Simulation summary

W₃Ta (Fm3̄m, #225), (110) surface plane, outermost layer W3Ta, subsurface W3Ta by r2SCAN → out-of-plane displacement of outer tungsten atoms (positive away from the slab centre) -0.08 angstrom, out-of-plane displacement of outer tantalum atoms (positive away from the slab centre) 0.02 angstrom
zircon-type HfSiO₄, Zr(Si) by r²SCAN with HSE06 band edges → unpaired-spin count for q = +3 1, unpaired-spin count for q = +2 0.00, unpaired-spin count for q = 0 0.00, unpaired-spin count for q = -2 0.00, unpaired-spin count for q = -3 1, unpaired-spin count for q = -4 0.00
TiGeSi (C2/c, #15), Sb as a dilute alloying solute by r2SCAN (remark: it replaces Si; with a chemical potential of -0.27 eV for the replaced atom) → enthalpy of solution from the pure element 0.46 eV
VNbO₄ (C2/m, #12), (001) surface plane, outermost layer 2 O, subsurface V by r²SCAN+U → out-of-plane displacement of outer oxygen atoms (positive away from the slab centre) 0.00 angstrom